First-principles data

| crystal | space group | case | functional | result |
|---|---|---|---|---|
| Rb2Ag2SeTe | P-6m2 | -2% biaxial strain in the (10-10) plane | HSE06 | lowest optical phonon at the zone centre (negative if imaginary) 38.52 cm⁻¹ |
| ZnBi2SnO6 | R3 | - | SevenNet-0 (machine-learned potential) | lowest optical phonon at the zone centre (negative if imaginary) 80.33 cm⁻¹ |
| K2CdSiS3Te | Cm, monoclinic | - | r²SCAN | lowest optical phonon at the zone centre (negative if imaginary) 43.25 cm⁻¹ |
| KIrS2 | R3m, rhombohedral | +1.5% uniaxial strain along [0001] | LDA | lowest optical phonon at the zone centre (negative if imaginary) 115.1 cm⁻¹ |
| 15R-silicon carbide | - | +1.6% biaxial strain in the (11-20) plane | non-SCC DFTB (tight binding) | lowest optical phonon at the zone centre (negative if imaginary) 164.2 cm⁻¹ |
| Sn2ZrS3Te3 | P3m1, trigonal | - | rVV10 | lowest optical phonon at the zone centre (negative if imaginary) 16.05 cm⁻¹ |
| Cs2Ag3H5 | C2/m, monoclinic | - | r²SCAN | lowest optical phonon at the zone centre (negative if imaginary) -178.6 cm⁻¹; mean electronic relative permittivity 5.047; long-wavelength refractive index (mean over directions) 2.247 |
| NaBiSTe | R3m | - | r²SCAN | lowest optical phonon at the zone centre (negative if imaginary) 67.45 cm⁻¹ |
| ordered Sn0.5Si0.125Ge0.375 | Cm, monoclinic | +1% uniaxial strain along [001], other dimensions held | GFN1-xTB (tight binding) | lowest optical phonon at the zone centre (negative if imaginary) 21.22 cm⁻¹ |
| CaVZnF6 | P312, trigonal | +3.6% biaxial strain in the (0001) plane | HSE06 | lowest optical phonon at the zone centre (negative if imaginary) 119.1 cm⁻¹ |
| GeSiO4 | Cmmm | at 6 GPa | r²SCAN | lowest optical phonon at the zone centre (negative if imaginary) 187.7 cm⁻¹; mean lattice thermal conductivity at 300 K 64.70 W/(m K); mean lattice thermal conductivity at 300 K with a single isotope of each element 68.49 W/(m K) |
| HfSn2 | Cmcm, orthorhombic | -2.25% biaxial strain in the (001) plane, other dimensions held | HSE06 | lowest optical phonon at the zone centre (negative if imaginary) 70.02 cm⁻¹ |